First-principles data

Calculations on a C atom (in C5H7O2; bonded to H and 2 C) of reacted acetylacetone (enol) (split into C5H7O2 (on Hf) and H (on O)) on clean monoclinic HfO2(-111) surface (coverage 0.76 per nm²) with HSE06 ΔSCF on r2SCAN+rVV10 geometries (remark: its lab check passed, but had no case like this; other products may be lower) yield a C 1s binding energy (referenced to the vacuum level of the adsorbate-free surface, calibrated to one measured line) of 289.56 eV.
With RPBE ΔSCF on r2SCAN+rVV10 geometries, we obtain for a C atom (bonded to H, C and N; C-C 1.36 Å, C-N 1.38 Å) of intact adsorbed imidazole on Ru(0001), with a quarter layer of O in hcp hollows (2×2) (coverage 0.99 per nm²) (remark: its lab check passed, but had no case like this) a C 1s core-electron binding energy (CEBE) from E_F on a scale anchored to one measured line of 285.23 eV.
Calculations on a C atom (bonded to 3 F and C; one of 2 alike) of intact adsorbed hexafluoroacetylacetone (enol) on Ir(111)-(2×2) with 0.25 ML of O in fcc sites (coverage 0.98 per nm²) with PBEsol ΔSCF on r2SCAN+rVV10 geometries (remark: its lab check passed, but had no case like this; a bond of the surface opens) yield a C 1s core-electron binding energy (CEBE) from E_F on a scale anchored to one measured line of 291.34 eV.
Calculations on a C atom (in a molecule with no bond to the surface; bonded to 2 H and 2 C) of intact adsorbed (2,4-dimethylpentadienyl)(ethylcyclopentadienyl)ruthenium on hydroxylated α-cristobalite SiO2(101) (single silanols, 4.9 OH/nm²) (coverage 0.61 per nm²) with PBEsol ΔSCF on r2SCAN+rVV10 geometries (remark: its lab check passed, but had no case like this) yield a C 1s binding energy (referenced to the vacuum level of the adsorbate-free surface, calibrated to one measured line) of 290.55 eV.
With HSE06 ΔSCF on r2SCAN+rVV10 geometries, we obtain for a C atom (bonded to N and 3 C) of gaseous (tert-butylimido)tris(diethylamido)tantalum (Ta(NtBu)(NEt2)3) (isolated molecule) (remark: its lab check passed, but lacked some of these elements) a C 1s binding energy (referenced to the vacuum level, calibrated to one measured line) of 290.89 eV and a carbon 1s core-electron binding energy shift (ΔCEBE) from C bonded to 4 H in gaseous CH4 of 0.05 eV.
With PBEsol ΔSCF on r2SCAN+rVV10 geometries, we obtain for a C atom (bonded to 3 H and N; C-N 1.48 Å; one of 5 alike) of intact adsorbed HfCp(NMe2)3 on Mo(110)-(2×1) with 0.5 ML of O in threefold hollow sites (coverage 0.89 per nm²) (remark: its lab check passed, but had no case like this; at best metastable, as a reacted form is lower) a C 1s core-electron binding energy (CEBE) from E_F on a scale anchored to one measured line of 285.10 eV.
Calculations on a C atom (in C6H7; bonded to H and 2 C; one of 4 alike) of reacted Pt(MeCp)Me3 (split into C8H13Pt (on Si) and CH3 (on Si)) on Si(100)-p(2×2) (clean, buckled dimers) (coverage 0.85 per nm²) with HSE06 ΔSCF on r2SCAN+rVV10 geometries (remark: its lab check passed, but had no case like this; other products may be lower; less sure, as electrons probably drifted into a level that the hole pulls down) yield a C 1s binding energy (referenced to the vacuum level of the adsorbate-free surface, calibrated to one measured line) of 289.44 eV.
Calculations on a C atom (bonded to H, C and N, and to Ru of the surface) of intact adsorbed pyridine on clean RuAl(110) (coverage 1.00 per nm²) with RPBE ΔSCF on r2SCAN+rVV10 geometries (remark: its lab check passed, but had no case like this) yield a C 1s core-electron binding energy (CEBE) from E_F on a scale anchored to one measured line of 284.94 eV.
With r2SCAN ΔSCF on r2SCAN+rVV10 geometries, we obtain for a C atom (bonded to 3 F and C) of intact adsorbed CF3COOH on clean TiN(100) (coverage 0.86 per nm²) (remark: its lab check passed, but had no case like this; at best metastable, as a reacted form is lower) a C 1s core-electron binding energy (CEBE) from E_F on a scale anchored to one measured line of 292.79 eV.
With PBEsol ΔSCF on r2SCAN+rVV10 geometries, we obtain for a C atom (bonded to O and 2 C, and to Si of the surface) of intact adsorbed acetone on bare CoSi2(111), ending in a Si-Co-Si trilayer (coverage 0.91 per nm²) (remark: its lab check passed, but had no case like this; a bond of the surface opens) a C 1s core-electron binding energy (CEBE) from E_F on a scale anchored to one measured line of 285.26 eV.
Calculations on a C atom (bonded to O and Co, and to Rh of the surface; one of 2 alike) of intact adsorbed CoCp(CO)2 on clean (111) surface of rhodium (coverage 1.01 per nm²) with r2SCAN ΔSCF on r2SCAN+rVV10 geometries (remark: its lab check passed, but had no case like this; at best metastable, as a reacted form is lower) yield a C 1s core-electron binding energy (CEBE) from E_F on a scale anchored to one measured line of 285.61 eV.
Calculations on a C atom (in C4H10AlO; bonded to 3 H and C; one of 2 alike) of reacted AlMe2(OiPr) (split into C4H10AlO (on Al and O) and CH3 (on Al)) on bare α-Al2O3(0001) (coverage 0.73 per nm²) with HSE06 ΔSCF on r2SCAN+rVV10 geometries (remark: its lab check passed, but had no case like this; other products may be lower) yield a C 1s binding energy (referenced to the vacuum level of the adsorbate-free surface, calibrated to one measured line) of 290.10 eV.
With HSE06 ΔSCF on r2SCAN+rVV10 geometries, we obtain for a C atom (in C5H8InO3; bonded to 3 H and C; one of 2 alike) of the adsorbed product of the step O-In(acac)2* + H2O → O-In(OH)(acac)* + Hacac (earlier: In(acac)3 binds at O-H and loses acac as Hacac) on amorphous InGaZnO4 with 6.9 OH groups/nm² (coverage 0.86 per nm²) (remark: its lab check passed, but had no case like this; one small patch, and a learned potential made the glass; the surface is metastable, as it has a lower form; the product may have lower forms) a C 1s binding energy (referenced to the vacuum level of the adsorbate-free surface, calibrated to one measured line) of 289.82 eV.
Calculations on a C atom (in C3NiO3; bonded to O and Ni, and to Ni of the surface; one of 2 alike) of reacted Ni(CO)4 (split into C3NiO3 (on Al and Ni) and CO (on Ni)) on clean NiAl(110) (coverage 1.08 per nm²) with PBEsol ΔSCF on r2SCAN+rVV10 geometries (remark: its lab check passed, but had no case like this; other products may be lower) yield a C 1s core-electron binding energy (CEBE) from E_F on a scale anchored to one measured line of 285.94 eV.